DFT results

DFT (r2SCAN) run on β′-Mg9Si5, Sn atom occupying a Mg lattice site (4-fold site), 1 in 18 finished: substitution energy = 1.47 eV
hybrid DFT (HSE06) run on Sc4RhPdGa2 (space group R-3m), Y atom occupying a Sc lattice site (next to 4 Ga, 3 Pd and 1 Rh), 1 in 16 finished: substitution energy = 0.23 eV
DFT (r2SCAN) run on Ni2In3Bi (space group Fmm2) finished: density of states within about 0.4 eV of the Fermi level = 0.476 states/eV per atom
DFT (LDA) run on Nb5B2As (space group Fmmm), neutral Nb vacancy (3-fold site), 32-atom cell finished: density of states within about 0.4 eV of the Fermi level = 0.422 states/eV per atom
r²SCAN+SOC run on Sc3Ga (space group Pm-3m) finished: density of states within about 0.2 eV of the Fermi level = 1.669 states/eV per atom, mean Fermi velocity = 2.002 10⁵ m/s
DFT (PBEsol) run on Fe14CoNi (space group Cmmm), neutral Co-on-Fe antisite (site 1 of 6), 32-atom cell finished: density of states within about 0.4 eV of the Fermi level = 0.933 states/eV per atom, spin polarisation near the Fermi level = 3.37 %, net spin moment of the cell = 69.89 μB, largest spin moment on one atom = 2.568 μB
DFT (PBEsol) run on MgCu5, (110) film, about 10 Å thick ({311} on the underlying cubic axes), with Pd for the outermost Cu finished: work function = 4.76 eV
HLE17 run on BaThSb2(11-20) surface (space group R-3m), 9.2 Å film finished: electron affinity = 3.50 eV
DFT (r2SCAN) run on V2Ru3Ge2(11-20) surface (space group R3m), 4.1 Å film finished: mean distance to the nearest neighbour = 2.367 Å, distance between the film's outermost nuclei = 2.411 Å, shortest distance between two atoms = 2.284 Å
hybrid DFT (HSE06) run on Li2TlAsS4 (space group I-42m), Mg atom occupying a Li lattice site, 1 in 8 finished: calculated widest gap near the Fermi level = 1.853 eV, calculated gap between filled and empty levels = 0.000 eV
DFT (r2SCAN) run on CoAgCu6 (space group P4/mmm), neutral Co antisite on the Ag site, 32-atom cell finished: density of states within about 0.4 eV of the Fermi level = 0.379 states/eV per atom, spin polarisation near the Fermi level = -24.51 %, net spin moment of the cell = 8.589 μB, largest spin moment on one atom = 1.865 μB
DFT (r2SCAN) run on CoPdAu2In (space group P3m1), Mg substituting for In, 1 in 6 finished: lattice constant a = 4.306 Å, lattice constant c = 5.652 Å, mean distance from the doped site to its 11 nearest neighbours = 2.942 Å, change in volume per atom = -0.415 %